## alpha-Al₂O₃, substitutional gallium on the aluminum site complexed with substitutional magnesium on the aluminum site, charge +1, spin 1, about C1 symmetry, nucleus: O with 4 Al at 1.88 to 2.05 Å, 7.2 Å from the atom with the most spin
HSE results
remark: the sign means little, as η is near 1
¹⁷O nuclear quadrupole coupling e²Qq/h: -1.33 MHz
asymmetry parameter of the electric-field-gradient (EFG) tensor: 0.90

## baddeleyite (ZrO₂), substitutional osmium on the zirconium site, charge -1, spin 1/2, about C1 symmetry, nucleus: O with 1 Os at 2.02 Å and 2 Zr at 2.04 to 2.09 Å, 2.02 Å from the atom with the most spin
r2SCAN on HSE06 geometries results
¹⁷O nuclear quadrupole coupling e²Qq/h: -3.30 MHz
local spin population from Voronoi analysis: 0.034 electrons

## cubic Y₂O₃ in Ia3̄, No. 206, substitutional hafnium on the yttrium site, charge 0, spin 1/2, on the Y site with 6 O at a mean 2.28 Å, about C1 symmetry, nucleus: O with 4 Y at 2.21 to 2.29 Å, 4.47 Å from the atom with the most spin
HSE results
remark: the sign means little, as η is near 1
¹⁷O nuclear quadrupole coupling e²Qq/h: -0.90 MHz
asymmetry parameter of the electric-field-gradient (EFG) tensor: 0.92

## baddeleyite-type HfO₂, substitutional silicon on the hafnium site complexed with substitutional tantalum on the hafnium site, charge 0, spin 1/2, about C1 symmetry, nucleus: O with 1 Si at 1.67 Å and 2 Hf at 2.13 to 2.18 Å, 1.67 Å from the atom with the most spin
r2SCAN on HSE06 geometries results
¹⁷O nuclear quadrupole coupling e²Qq/h: -3.14 MHz
local spin population from Voronoi analysis: 0.054 electrons

## HfZrO₄ in Pc, No. 7, substitutional tantalum on the hafnium site complexed with substitutional yttrium on the hafnium site, polar orthorhombic phase, Hf and Zr in alternate (001) planes, charge +1, spin 1/2, about C1 symmetry, nucleus: O with 1 Hf at 2.03 Å, 1 Zr at 2.14 Å, 1 O at 2.33 Å and 1 Y at 2.42 Å, 2.33 Å from the atom with the most spin
r2SCAN on HSE06 geometries results
remark: a lower, rearranged state exists
¹⁷O nuclear quadrupole coupling e²Qq/h: -5.79 MHz
local spin population from Voronoi analysis: 0.368 electrons

## alpha-quartz GeO₂ in P3₁21, No. 152, substitutional hafnium on the germanium site complexed with substitutional silicon on the germanium site, charge +1, spin 1/2, about C1 symmetry, nucleus: O with 1 Si at 1.60 Å and 1 Ge at 1.76 Å, 2.53 Å from the atom with the most spin
r2SCAN on HSE06 geometries results
remark: HSE06, which gave the structure, may spread the hole too far
¹⁷O nuclear quadrupole coupling e²Qq/h: -5.72 MHz
local spin population from Voronoi analysis: 0.138 electrons

## beta-Ga₂O₃ in C2/m, No. 12, substitutional calcium on the gallium site complexed with a missing oxygen atom, charge 0, spin 1/2, on the O site with 3 Ga at a mean 1.91 Å and the Ga site with 6 O at a mean 2.00 Å, about C1 symmetry, nucleus: O with 3 Ga at 1.85 to 1.97 Å, 3.28 Å from the atom with the most spin
r2SCAN on HSE06 geometries results
remark: this charge is never the stable one
¹⁷O nuclear quadrupole coupling e²Qq/h: 4.61 MHz
local spin population from Voronoi analysis: 0.024 electrons

## rutile TiO₂, substitutional fluorine on the oxygen site complexed with substitutional fluorine on the oxygen site, charge +1, spin 1/2, about C1 symmetry, nucleus: O with 3 Ti at 1.86 to 2.02 Å, 2.02 Å from the atom with the most spin
PBEsol on HSE06 geometries results
remark: this charge is never the stable one; the sign means little, as η is near 1
¹⁷O nuclear quadrupole coupling e²Qq/h: 0.88 MHz

## Si2N2O in Cmc21, Ni on Si's site, charge -2, spin 1, about C1 symmetry, nucleus: O with 1 Si at 1.57 Å and 1 Ni at 1.88 Å, 1.88 Å from the atom with the most spin
r2SCAN on HSE06 geometries results
¹⁷O nuclear quadrupole coupling e²Qq/h: -2.39 MHz
local spin population from Voronoi analysis: 0.058 electrons

## zircon (ZrSiO₄), substitutional lanthanum on the zirconium site complexed with substitutional lanthanum on the zirconium site, charge -1, spin 1/2, about Cs symmetry, nucleus: O with 1 Si at 1.61 Å, 1 Zr at 2.09 Å and 1 La at 2.49 Å, 4.53 Å from the atom with the most spin
r2SCAN on HSE06 geometries results
¹⁷O nuclear quadrupole coupling e²Qq/h: -2.85 MHz
local spin population from Voronoi analysis: 0.069 electrons

## α-quartz SiO₂ in P3₂21, No. 154, substitutional sulfur on the oxygen site complexed with substitutional tin on the silicon site, charge -1, spin 1/2, about C1 symmetry, nucleus: O with 1 Si at 1.59 Å and 1 Sn at 2.01 Å, 2.01 Å from the atom with the most spin
r2SCAN on HSE06 geometries results
¹⁷O nuclear quadrupole coupling e²Qq/h: 3.60 MHz
local spin population from Voronoi analysis: 0.156 electrons